Task: estimate the B3LYP-D4/C-PCM with 12 explicit outer waters result for [Cu(H2PO4)(H2O)2] dissolved in water (T-shaped, singlet, ligand bound by 1 phosphoryl O, protonated at phosphoryl O ×2; ligand, in any protonation state: phosphate).
Answer: average distance from copper to the bound phosphoryl oxygen 1.937 Å, average Cu–OH₂ bond length 2.144 Å, number of hydrogen bonds donated to outer-sphere water molecules 5 and number of H-bonds accepted by the solute from the outer waters 6

Task: estimate the B3LYP-D4/C-PCM with 12 explicit outer waters result for aqueous [Cu(C2H6O7P2)(H2O)3] (square pyramidal, doublet, ligand bound by 2 phosphoryl O, protonated at alcohol O and phosphoryl O ×2; ligand, in any protonation state: 1-hydroxyethane-1,1-diphosphonate).
Answer: average distance from copper to the bound phosphoryl oxygen 1.975 Å, average Cu–OH₂ bond length 2.114 Å, number of hydrogen bonds donated to outer-sphere water molecules 7 and number of H-bonds accepted by the solute from the outer waters 8